Computed values

Task: estimate the r2SCAN+rVV10 result for LiNaTe (space group Pnma).
Answer: electron DOS mass mde 0.24 m_e, 300 K effective density of conduction-band states NC 2.9e+18 cm⁻³, energy separation to the next conduction band 0.59 eV, hole effective mass 0.85 m_e, valence band DOS mass 1.3 m_e and effective density of states in the valence band at 300 K 3.7e+19 cm⁻³

Q: What does DFT (r2SCAN) give for W2Nb5Ta5 (space group C2/m)?
A: The density of electronic states at εF is 1.07 per eV per atom.

Task: estimate the r2SCAN+rVV10 result for Cs5AsP4S12 (space group P42/m).
Answer: S 3p orbital occupancy per atom 4.7 and S 3p-band center vs. VBM (occupied states) -2.17 eV

Q: What does hybrid DFT (HSE06) give for Mg2K2Si2O7 (space group P-31m)?
A: The theoretical lowest direct bandgap is 7.08 eV and the theoretical energy gap including spin-orbit interaction is 7.05 eV.